{"compound": "an O vacancy with added NH near the interface of amorphous HfO2 on amorphous In2O3", "system": "1.0 Å into the amorphous HfO2 from interface 1", "method": "HSE06", "remark": "one site in one model; a metastable level; the passivant doesn't stay bonded at the defect; the defect moves or rebonds away from this site; a nearby site is lower; a lower state of another sort isn't counted; includes a wider rearrangement of the stack; its depth differs with its charge; this method missed its lab check", "transition level above valence band of amorphous In2O3 (+5/+4) [eV]": 1.94, "transition level above valence band of amorphous In2O3 (+4/+3) [eV]": 1.86}